Calculated properties

Q: What does r2SCAN+D3(BJ) give for neutral hafnium on the titanium site in a sheet of Hf1 Te6 Ti2 (36-atom cell, chemical potentials of the pure elements)?
A: The defect formation energy is -0.5 eV.